Simulation summary

* rhodium aluminide in Pm-3m, free-standing (110) slab, 0.84 nm thick,, 4 monolayers: PBEsol on rescaled r²SCAN geometries (remark: this method missed its lab check on elements' work functions) Φ 4.95 eV
* Cu on Ti(0001) in pseudomorphic registry, 2 monolayers: r²SCAN+rVV10 (remark: the slab's magnetism may be an artefact) electron work function 4.54 eV, shortest interfacial bond length to substrate Ti 2.68 Å, layer-resolved Hirshfeld spin moment per atom of the top layer, absolute value 0.00 μ_B, surface-layer d-band centre with respect to the Fermi level -2.11 eV
* adlayer of Me-amd on Si-terminated IrSi(011) (axes b < a < c), 1.57 nm² cell, Me-amd: N,N'-dimethylacetamidinate: rev-vdW-DF2 work function at an adsorbate density of 0.6 nm⁻² 3.83 eV, adsorbate Bader charge, averaged over the adlayer, at 0.6 adsorbates/nm² -0.83 e, work function at an adsorbate density of 1.3 nm⁻² 3.08 eV, adsorbate Bader charge, averaged over the adlayer, at 1.3 adsorbates/nm² -0.86 e, work function at an adsorbate density of 1.9 nm⁻² 2.58 eV, adsorbate Bader charge, averaged over the adlayer, at 1.9 adsorbates/nm² -0.89 e
* single Au atom on freestanding single-vacancy (SV) graphene, one C atom removed, adsorption geometry, 71-atom sheet under periodic boundary conditions: r²SCAN+rVV10 adatom-side work function 4.10 eV
* an adlayer of C2H5 on Al-terminated γ-TiAl(110), 1.37 nm² cell: rev-vdW-DF2 work function at an adsorbate density of 0.7 nm⁻² 4.38 eV, adsorbate Bader charge, averaged over the adlayer, at 0.7 adsorbates/nm² -0.72 e
* atomic Si adlayer on Mo(321), in-plane cell area 1.11 nm²: rev-vdW-DF2 work function at an adsorbate density of 6.3 nm⁻² 4.84 eV, adsorbate Bader charge, averaged over the adlayer, at 6.3 adsorbates/nm² -0.30 e, work function at an adsorbate density of 8.1 nm⁻² 4.91 eV, adsorbate Bader charge, averaged over the adlayer, at 8.1 adsorbates/nm² -0.26 e, work function at an adsorbate density of 10.8 nm⁻² 5.03 eV, adsorbate Bader charge, averaged over the adlayer, at 10.8 adsorbates/nm² -0.21 e
* an adlayer of CN on Si-terminated tetragonal MoSi2(112), 1.24 nm² cell: rev-vdW-DF2 (remark: the surface itself rearranges; at best metastable in rev-vdW-DF2; lies above a mixture of thinner and denser layers in rev-vdW-DF2) work function at an adsorbate density of 6.5 nm⁻² 8.15 eV, adsorbate Bader charge, averaged over the adlayer, at 6.5 adsorbates/nm² -0.83 e
* adsorbed BH on the (10-15) surface of ruthenium, in-plane cell area 1.35 nm²: rev-vdW-DF2 work function at an adsorbate density of 0.7 nm⁻² 4.91 eV, adsorbate Bader charge, averaged over the adlayer, at 0.7 adsorbates/nm² -0.19 e, work function at an adsorbate density of 3.0 nm⁻² 5.02 eV, adsorbate Bader charge, averaged over the adlayer, at 3.0 adsorbates/nm² -0.10 e, work function at an adsorbate density of 5.9 nm⁻² 5.19 eV, adsorbate Bader charge, averaged over the adlayer, at 5.9 adsorbates/nm² -0.12 e
* layer of SiH adsorbed on the silicon-terminated (021) face of C49-TiSi2 (indexed with a < c < b), in-plane cell area 1.36 nm²: rev-vdW-DF2 (remark: the surface itself rearranges) work function at an adsorbate density of 11.1 nm⁻² 4.58 eV, adsorbate Bader charge, averaged over the adlayer, at 11.1 adsorbates/nm² -0.10 e
* niobium metal in Im-3m, free-standing (110) slab, 1.88 nm thick,, 8 monolayers: PBEsol on rescaled r²SCAN geometries (remark: this method missed its lab check on elements' work functions) Φ 4.61 eV
* pseudomorphic Cu on Ir(111), 3 monolayers: r²SCAN+rVV10 electron work function 4.51 eV, shortest interfacial bond length to substrate Ir 2.62 Å, Bader partial charge per atom in the first layer 0.14 e, layer-resolved Hirshfeld spin moment per atom of the top layer, absolute value 0.00 μ_B, surface-layer d-band centre with respect to the Fermi level -2.35 eV
* pseudomorphic Au/MgO(100) with a clean substrate surface, 3 monolayers: r²SCAN+rVV10 electron work function 5.09 eV, shortest interfacial bond length to substrate O 2.60 Å, Bader partial charge per atom in the first layer -0.12 e, layer-resolved Hirshfeld spin moment per atom of the top layer, absolute value 0.00 μ_B, surface-layer d-band centre with respect to the Fermi level -3.49 eV
* adsorbed PF3 on the (111) surface of rhodium, in-plane cell area 1.01 nm²: rev-vdW-DF2 work function at an adsorbate density of 4.0 nm⁻² 5.62 eV, adsorbate Bader charge, averaged over the adlayer, at 4.0 adsorbates/nm² 0.10 e, work function at an adsorbate density of 5.0 nm⁻² 5.68 eV, adsorbate Bader charge, averaged over the adlayer, at 5.0 adsorbates/nm² 0.08 e, work function at an adsorbate density of 6.0 nm⁻² 5.71 eV, adsorbate Bader charge, averaged over the adlayer, at 6.0 adsorbates/nm² 0.08 e
* an adlayer of atomic O on Co/Si-terminated CoSi2(110), 1.21 nm² cell: rev-vdW-DF2 (remark: the surface itself rearranges; lies above a mixture of thinner and denser layers in rev-vdW-DF2; may be far too high, as forms that rebuild the surface were set aside) work function at an adsorbate density of 14.8 nm⁻² 5.85 eV, adsorbate Bader charge, averaged over the adlayer, at 14.8 adsorbates/nm² -1.55 e
* NH3* on Ru/Si-terminated RuSi(110) (CsCl-type), in-plane cell area 0.97 nm²: rev-vdW-DF2 work function at an adsorbate density of 8.2 nm⁻² 2.44 eV, adsorbate Bader charge, averaged over the adlayer, at 8.2 adsorbates/nm² -0.06 e
* pseudomorphic Zn/MgO(100) with a clean substrate surface, 3 monolayers: r²SCAN+rVV10 electron work function 4.39 eV, shortest interfacial bond length to substrate O 2.34 Å, Bader partial charge per atom in the first layer -0.03 e, layer-resolved Hirshfeld spin moment per atom of the top layer, absolute value 0.00 μ_B
* Ti on Hf(0001) in pseudomorphic registry, 2 monolayers: r²SCAN+rVV10 (remark: the slab's magnetism may be an artefact) electron work function 3.84 eV, shortest interfacial bond length to substrate Hf 3.03 Å, layer-resolved Hirshfeld spin moment per atom of the top layer, absolute value 1.36 μ_B, surface-layer d-band centre with respect to the Fermi level 1.04 eV
* iridium in Fm-3m, free-standing (100) slab, 0.77 nm thick,, 4 layers of atoms, upper face decorated with ordered oxygen adatoms at an areal density of 6.7 nm⁻²: r2SCAN (remark: this method missed its lab check on elements' work functions) mean work function φ (upper and lower surfaces) 5.98 eV
* initially bare NiAl(110), after adsorbing 4.3 I per nm², 0.92 nm² cell: r²SCAN+rVV10 (remark: this method missed its lab check on level shifts) WF 4.09 eV, change in work function from the unmodified surface -0.78 eV
* F/Al3Ta(110) adlayer system with atomic F on the Al termination, in-plane cell area 1.4 nm²: rev-vdW-DF2 (remark: the surface itself rearranges; lies above a mixture of thinner and denser layers in rev-vdW-DF2; may be far too high, as forms that rebuild the surface were set aside) work function at an adsorbate density of 12.9 nm⁻² 4.85 eV, adsorbate Bader charge, averaged over the adlayer, at 12.9 adsorbates/nm² -0.92 e
* Cl adsorbed on clean W(110), coverage 4.7 nm⁻², surface area of 0.85 nm² per cell: r²SCAN+rVV10 (remark: this method missed its lab check on level shifts) WF 4.40 eV, change in work function from the unmodified surface -0.53 eV
* Cu in Fm-3m, free-standing 3.92 nm thick (111) film, 19 atomic layers: PBEsol on rescaled r²SCAN geometries (remark: this method missed its lab check on elements' work functions) Φ 4.93 eV
* In/1T-TiS2 monolayer with one upper-face S monovacancy (one In atom, no substrate), where the adatom comes to rest from above, 2D periodic sheet model with 47 atoms: r²SCAN+rVV10 adatom-side work function 5.21 eV
* atomic C adlayer on Al/Ru-terminated RuAl(110), in-plane cell area 1.01 nm²: rev-vdW-DF2 work function at an adsorbate density of 1.0 nm⁻² 5.09 eV, adsorbate Bader charge, averaged over the adlayer, at 1.0 adsorbates/nm² -0.84 e, work function at an adsorbate density of 3.9 nm⁻² 5.45 eV, adsorbate Bader charge, averaged over the adlayer, at 3.9 adsorbates/nm² -0.88 e, work function at an adsorbate density of 4.9 nm⁻² 5.48 eV, adsorbate Bader charge, averaged over the adlayer, at 4.9 adsorbates/nm² -0.85 e